First-principles data

Within r2SCAN+rVV10, AuPSe4 (P-1) is found to have a mean electron mass of 0.91 electron masses.
BrCl₂CsSn (I4/mcm) was studied in r2SCAN+rVV10, where its mean electron mass equals 0.17 electron masses.
Within r2SCAN+rVV10, C13H12O5 (P21) is found to have a mean electron mass of 16.00 electron masses.
Cl₃CrTl (Pnma) was studied in r2SCAN+U+rVV10, where its mean electron mass equals 1.60 electron masses.